low-density amorphous structure of InGaZnO4 at 5.53 grams per cubic centimetre, O atom (bonded to 3 In; 2.94 Å from the defect) at an O vacancy holding one H (charge -1; as H on metal; the missing O was bonded to 3 In and 1 Ga; nearest metals Zn at 1.4 Å, In at 1.8 Å, In at 2.3 Å, Ga at 3.0 Å and Ga at 3.5 Å) / DFT (r2SCAN) (remark: such values missed their lab check; a learned potential made the glass; metals trap two of the electrons, and in HSE06 such forms are almost never as stable as charge +1; includes a lasting rearrangement of the glass) / C_Q(¹⁷O): 5.13 MHz / EFG asymmetry parameter η: 0.63